Computed values

With HSE06 on r2SCAN geometries, we obtain for an O atom (bonded to 1 In and 3 Zn; 2.91 Å from the defect) at an O vacancy (charge 0; the missing O was bonded to 1 In, 1 Ga and 1 Zn; nearest metals Ga at 1.4 Å, Zn at 1.5 Å, In at 2.8 Å, Ga at 3.3 Å and Zn at 3.5 Å) in amorphous multicomponent oxide with In, Ga and Zn cations in a mole ratio of 1:1:4 (remark: such values missed their lab check; a learned potential made the glass) a quadrupole coupling C_Q of ¹⁷O of -3.51 MHz.
Calculations on an O atom (bonded to 2 In and 2 Zn; 3.15 Å from the defect) at interstitial H (charge -1; as H on metal; nearest metals Zn at 1.7 Å, Zn at 1.7 Å, In at 3.0 Å, In at 3.2 Å and Ga at 3.3 Å) in amorphous multicomponent oxide with In, Ga and Zn cations in a mole ratio of 3:1:2 with LAK on r2SCAN geometries (remark: such values missed their lab check; a learned potential made the glass; the structure isn't a minimum in HSE06; usually not the lowest form at this charge; includes a lasting rearrangement of the glass) yield a quadrupole coupling C_Q of ¹⁷O of -1.94 MHz.
Calculations on an O atom (bonded to 1 In, 1 Ga and 2 Zn; 3.52 Å from the defect) at an O vacancy holding one H (charge +1; as H on metal; the missing O was bonded to 1 In, 1 Ga and 1 Zn; nearest metals In at 2.1 Å, Zn at 2.4 Å, Ga at 3.3 Å, In at 3.5 Å and Zn at 3.7 Å) in amorphous InGaZnO4 of low density (5.24 g/cm³) with DFT (r2SCAN) (remark: such values missed their lab check; a learned potential made the glass; includes a lasting rearrangement of the glass) yield a quadrupole coupling C_Q of ¹⁷O of 2.68 MHz and a field-gradient asymmetry η of 0.67.
Calculations on an O atom (bonded to 1 In and 2 Ga; 3.52 Å from the defect) at interstitial H (charge +1; as a hydroxyl; nearest metals In at 2.6 Å, Ga at 2.8 Å, In at 2.8 Å, Ga at 3.0 Å and Ga at 3.0 Å) in amorphous InGaO_x (In/Ga = 1/1) with DFT (r2SCAN) (remark: such values missed their lab check; a learned potential made the glass) yield a quadrupole coupling C_Q of ¹⁷O of 4.92 MHz and a field-gradient asymmetry η of 0.38.
With LAK on r2SCAN geometries, we obtain for an O atom (bonded to 4 In at 2.06 to 2.20 Å) in amorphous InGaO_x (In/Ga = 3/1) (defect-free, quenched sample 1) (remark: such values missed their lab check; a learned potential made the glass; the sign means little, as η is near 1) a quadrupole coupling C_Q of ¹⁷O of -1.26 MHz.
Calculations on an O atom (bonded to 2 In, 1 Ga and 1 Zn; 3.34 Å from the defect) at an O vacancy (charge +2; the missing O was bonded to 1 In, 1 Ga and 1 Zn; nearest metals Ga at 2.3 Å, Zn at 2.4 Å, In at 2.5 Å, Ga at 2.7 Å and Zn at 3.2 Å) in amorphous multicomponent oxide with In, Ga and Zn cations in a mole ratio of 1:3:6 with LAK on r2SCAN geometries (remark: such values missed their lab check; a learned potential made the glass) yield a quadrupole coupling C_Q of ¹⁷O of 4.36 MHz.
Calculations on an O atom (bonded to 4 In; 2.37 Å from the defect) at interstitial H (charge +1; as a hydroxyl; nearest metals Zn at 2.4 Å, In at 2.5 Å, In at 2.8 Å, In at 3.0 Å and In at 3.1 Å) in amorphous multicomponent oxide with In, Ga and Zn cations in a mole ratio of 5:1:3 with HSE06 on r2SCAN geometries (remark: such values missed their lab check; a learned potential made the glass) yield a quadrupole coupling C_Q of ¹⁷O of -2.55 MHz.
Calculations on an O atom (bonded to 2 In and 1 Ga; 2.82 Å from the defect) at an O vacancy holding two H (charge +2; as one H on metal and a hydroxyl; the missing O was bonded to 3 In; nearest metals In at 1.8 Å, In at 2.3 Å, In at 2.3 Å, In at 3.2 Å and In at 3.6 Å) in amorphous multicomponent oxide with In, Ga and Zn cations in a mole ratio of 10:1:1 with LAK on r2SCAN geometries (remark: such values missed their lab check; a learned potential made the glass) yield a quadrupole coupling C_Q of ¹⁷O of 2.99 MHz.
Calculations on an O atom (bonded to 4 In at 2.09 to 2.22 Å) in amorphous In-Ga-Zn oxide (In:Ga:Zn = 4:2:3) (defect-free, quenched sample 5) with r2SCAN with semicore states (remark: such values missed their lab check; a learned potential made the glass) yield a quadrupole coupling C_Q of ¹⁷O of 2.52 MHz.
Calculations on an O atom (bonded to 1 In and 3 Zn; 3.35 Å from the defect) at an O vacancy holding two H (charge +2; as one H on metal and a hydroxyl; the missing O was bonded to 3 In and 1 Ga; nearest metals Ga at 1.8 Å, In at 2.3 Å, In at 2.5 Å, In at 2.5 Å and Ga at 3.6 Å) in amorphous multicomponent oxide with In, Ga and Zn cations in a mole ratio of 2:1:2 with DFT (r2SCAN) (remark: such values missed their lab check; a learned potential made the glass) yield a quadrupole coupling C_Q of ¹⁷O of -4.26 MHz and a field-gradient asymmetry η of 0.52.
Calculations on an O atom (bonded to 3 In and 1 Zn at 2.11 to 2.26 Å) in amorphous InZnO_x (In/Zn = 5/1) (defect-free, quenched sample 2) with HSE06 on r2SCAN geometries (remark: such values missed their lab check; a learned potential made the glass) yield a quadrupole coupling C_Q of ¹⁷O of -1.63 MHz.
Calculations on an O atom (bonded to 3 In; 2.97 Å from the defect) at an O vacancy (charge +2; the missing O was bonded to 2 In, 1 Ga and 1 Zn; nearest metals Zn at 2.1 Å, In at 2.5 Å, In at 2.5 Å, Ga at 2.7 Å and In at 3.5 Å) in amorphous In-Ga-Zn oxide (In:Ga:Zn = 3:1:1) with LAK on r2SCAN geometries (remark: such values missed their lab check; a learned potential made the glass; includes a lasting rearrangement of the glass) yield a quadrupole coupling C_Q of ¹⁷O of 4.35 MHz.
Calculations on an O atom (bonded to 3 Ga at 1.83 to 1.89 Å) in amorphous InGaO_x (In/Ga = 1/2) (defect-free, quenched sample 2) with r2SCAN with semicore states (remark: such values missed their lab check; a learned potential made the glass) yield a quadrupole coupling C_Q of ¹⁷O of 5.55 MHz.
With LAK on r2SCAN geometries, we obtain for an O atom (bonded to 4 Zn; 2.99 Å from the defect) at an O vacancy holding one H (charge -1; as H on metal; the missing O was bonded to 1 Ga and 2 Zn; nearest metals Zn at 1.8 Å, Zn at 2.1 Å, Zn at 2.7 Å, Zn at 2.7 Å and Ga at 2.9 Å) in amorphous Ga-Zn oxide (Ga:Zn = 1:5) (remark: such values missed their lab check; a learned potential made the glass; metals trap two of the electrons, and in HSE06 such forms are almost never as stable as charge +1) a quadrupole coupling C_Q of ¹⁷O of -1.53 MHz.
With DFT (r2SCAN), we obtain for an O atom (bonded to 3 In and 1 Zn; 2.73 Å from the defect) at an O vacancy holding one H (charge -1; as H on metal; the missing O was bonded to 3 In and 1 Zn; nearest metals Zn at 1.9 Å, In at 2.2 Å, In at 2.6 Å, In at 3.1 Å and Zn at 3.7 Å) in amorphous multicomponent oxide with In, Ga and Zn cations in a mole ratio of 1:1:2 (remark: such values missed their lab check; a learned potential made the glass; metals trap two of the electrons, and in HSE06 such forms are almost never as stable as charge +1; includes a lasting rearrangement of the glass) a quadrupole coupling C_Q of ¹⁷O of 4.45 MHz and a field-gradient asymmetry η of 0.54.
Calculations on an O atom (bonded to 4 In at 2.13 to 2.22 Å) in amorphous form of In2O3 (defect-free, quenched sample 2) with DFT (r2SCAN) (remark: such values missed their lab check; a learned potential made the glass) yield a quadrupole coupling C_Q of ¹⁷O of 1.21 MHz and a field-gradient asymmetry η of 0.87.
Calculations on an O atom (bonded to 4 In; 3.01 Å from the defect) at an O vacancy holding one H (charge -1; as H on metal; the missing O was bonded to 3 In and 1 Zn; nearest metals In at 1.7 Å, In at 2.3 Å, In at 2.5 Å, In at 2.5 Å and Zn at 3.5 Å) in amorphous InZnO_x (In/Zn = 1/1) with LAK on r2SCAN geometries (remark: such values missed their lab check; a learned potential made the glass; it may ionize in a larger cell; metals trap two of the electrons, and in HSE06 such forms are almost never as stable as charge +1) yield a quadrupole coupling C_Q of ¹⁷O of 1.56 MHz.
Calculations on an O atom (bonded to 2 In, 1 Ga and 1 Zn; to 2 In and 1 Ga without the defect; 2.44 Å from the defect) at an O vacancy holding one H (charge -1; as H on metal; the missing O was bonded to 1 In and 2 Ga; nearest metals In at 1.6 Å, Ga at 1.7 Å, Ga at 2.0 Å, Zn at 3.4 Å and In at 3.8 Å) in amorphous multicomponent oxide with In, Ga and Zn cations in a mole ratio of 1:2:1 with LAK on r2SCAN geometries (remark: such values missed their lab check; a learned potential made the glass; metals trap two of the electrons, and in HSE06 such forms are almost never as stable as charge +1) yield a quadrupole coupling C_Q of ¹⁷O of 4.08 MHz.
With HSE06 on r2SCAN geometries, we obtain for an O atom (bonded to 1 In and 2 Ga; 2.48 Å from the defect) at interstitial H (charge -1; as H on metal; nearest metals Ga at 1.7 Å, In at 2.3 Å, Ga at 2.5 Å, In at 2.8 Å and In at 3.1 Å) in amorphous In-Ga oxide (In:Ga = 1:5) (remark: such values missed their lab check; a learned potential made the glass; usually not the lowest form at this charge) a quadrupole coupling C_Q of ¹⁷O of 5.48 MHz.
With LAK on r2SCAN geometries, we obtain for an O atom (of a hydroxyl; neighbours Zn at 2.12 Å (which has 4 O), Zn at 2.18 Å (4 O), In at 2.22 Å (5 O); H at 0.972 Å; 0.97 Å from the defect) at interstitial H (charge +1; as a hydroxyl; nearest metals Zn at 2.5 Å, Zn at 2.6 Å, In at 2.7 Å, In at 3.0 Å and Zn at 3.3 Å) in amorphous In-Ga-Zn oxide (In:Ga:Zn = 5:1:6) (remark: such values missed their lab check; a learned potential made the glass) a quadrupole coupling C_Q of ¹⁷O of -6.24 MHz and a field-gradient asymmetry η of 0.46.
With HSE06 on r2SCAN geometries, we obtain for an O atom (bonded to 1 Ga and 2 Zn at 1.92 to 1.94 Å) in amorphous GaZnO_x (Ga/Zn = 1/2) (defect-free, quenched sample 2) (remark: such values missed their lab check; a learned potential made the glass) a quadrupole coupling C_Q of ¹⁷O of 5.18 MHz.
With LAK on r2SCAN geometries, we obtain for an O atom (bonded to 2 In and 2 Zn at 1.93 to 2.24 Å) in amorphous InZnO_x (In/Zn = 1/3) (defect-free, quenched sample 3) (remark: such values missed their lab check; a learned potential made the glass) a quadrupole coupling C_Q of ¹⁷O of 1.48 MHz.
With LAK on r2SCAN geometries, we obtain for an O atom (bonded to 3 In; to 3 In and 1 Ga without the defect; 1.65 Å from the defect) at interstitial H (charge -1; as a hydroxyl; nearest metals Ga at 2.5 Å, Ga at 2.7 Å, In at 2.8 Å, In at 3.0 Å and Ga at 3.2 Å) in amorphous multicomponent oxide with In, Ga and Zn cations in a mole ratio of 2:3:1 (remark: such values missed their lab check; a learned potential made the glass; it may ionize in a larger cell; metals trap two of the electrons, and in HSE06 such forms are almost never as stable as charge +1) a quadrupole coupling C_Q of ¹⁷O of 2.48 MHz.